DFT results

polar orthorhombic (Pca21) Hf0.5Zr0.5O2 with Li on 6.25% of the cation sites and compensating vacancies on 4.69% of the O sites (stress-free, one quasi-random Hf15Zr15Li2O61 cell) was studied in r2SCAN (remark: not checked against measurements; the polar phase is strongly distorted), where its lattice constant a equals 5.225 Å, its lattice constant b equals 5.061 Å and its lattice constant c equals 5.104 Å.
sphalerite-type GaN with Zn and Sn occupying 16.7% and 16.7% of the cation sublattice, respectively (σ = 0, single SQS configuration, Ga<sub>32</sub>Zn<sub>8</sub>Sn<sub>8</sub>N<sub>48</sub>) was studied in r2SCAN (remark: not checked against measurements), where its lattice constant a equals 4.588 Å.
Within HSE06, w-Zn<sub>0.67</sub>Mg<sub>0.33</sub>O with Na at 8.33% of the metal sites and charge-balancing vacancies at 4.17% of the O sites (σ = 0, single SQS configuration, Zn<sub>28</sub>Mg<sub>16</sub>Na<sub>4</sub>O<sub>46</sub>) (remark: not checked against measurements) is found to have a lattice constant a of 3.289 Å and a lattice constant c of 5.209 Å.
Within LDA, sphalerite-type ZnO with Na and In occupying 25% and 25% of the cation sublattice, respectively (σ = 0, single SQS configuration, Zn<sub>24</sub>Na<sub>12</sub>In<sub>12</sub>O<sub>48</sub>) (remark: not checked against measurements) is found to have a lattice constant a of 4.703 Å.
Within r2SCAN, zinc blende AlN with Zn on 16.7% of the cation sites and Ge on 16.7% of the cation sites (stress-free, one quasi-random Al32Zn8Ge8N48 cell) (remark: not checked against measurements) is found to have a lattice constant a of 4.415 Å.
Within PBEsol, rock salt AlN with Ga on 4.17% of the cation sites and Lu on 4.17% of the cation sites (stress-free, one quasi-random Al44Ga2Lu2N48 cell) (remark: not checked against measurements) is found to have a lattice constant a of 4.092 Å.
Within PBEsol, zincblende ZnS with 4.17% Mg cation substitution (σ = 0, single SQS configuration, Zn<sub>46</sub>Mg<sub>2</sub>S<sub>48</sub>) (remark: not checked against measurements) is found to have a lattice constant a of 5.368 Å.
calcium and germanium co-doped GaN, hexagonal BN-like polymorph with planarity enforced, 4.17% and 4.17% of cation sites respectively (σ = 0, single SQS configuration, Ga<sub>44</sub>Ca<sub>2</sub>Ge<sub>2</sub>N<sub>48</sub>) was studied in LDA (remark: not checked against measurements), where its lattice constant a equals 3.309 Å and its lattice constant c equals 4.638 Å.